Ca2CuOI6 (C2/m), spin polarization neglected; r2SCAN+rVV10; density 4.58 g/cm3; E_coh 3.14 eV atom⁻¹
Te5S (C2); r2SCAN+rVV10; density 5.68 g/cm3; E_compound − E_competing phases 25 meV per atom; E_coh 2.57 eV atom⁻¹
LuTiN2 (R-3m); r²SCAN; density 9.29 g/cm3; E_compound − E_competing phases 86 meV per atom; E_coh 6.54 eV atom⁻¹; DOS at E_F 0.34 per eV per atom
LaBiAl2O6 (R3); r²SCAN; density 7.55 g/cm3; E_compound − E_competing phases 34 meV per atom; E_coh 5.98 eV atom⁻¹
Zr3ON3 (I-43m); r²SCAN; density 5.72 g/cm3; E_compound − E_competing phases 106 meV per atom; E_coh 7.07 eV atom⁻¹; DOS at E_F 0.17 per eV per atom
ScB12 (I-42m); r²SCAN; density 2.88 g/cm3; E_coh 6.25 eV atom⁻¹; DOS at E_F 0.087 per eV per atom; vs measured: ScB12 (tetragonal, I4/mmm): density = 2.89 g/cm³ (theoretical density)
ReIrB4 (Pmma); r²SCAN; density 12.73 g/cm3; E_coh 6.84 eV atom⁻¹; DOS at E_F 0.271 per eV per atom
Ba7Cd2Zn4Hf4O21 (Cmmm); r²SCAN; density 7.25 g/cm3; E_coh 5.60 eV atom⁻¹
PdP3 (Im-3); GGA-PBEsol; density 4.96 g/cm3; E_compound − E_competing phases 22 meV per atom; DOS at E_F 0.48 per eV per atom; vs measured: density = 5.787 g/cm³ (x-ray)
Mg3WO6 (R3); r2SCAN+U; density 5.57 g/cm3; E_compound − E_competing phases 20 meV per atom
Ti2Co21B6 (Fm-3m); r²SCAN; density 8.24 g/cm3; E_coh 5.22 eV atom⁻¹; DOS at E_F 0.73 per eV per atom
WB3 (P-3m1); r²SCAN; density 10.28 g/cm3; E_compound − E_competing phases 19 meV per atom; E_coh 6.91 eV atom⁻¹; DOS at E_F 0.08 per eV per atom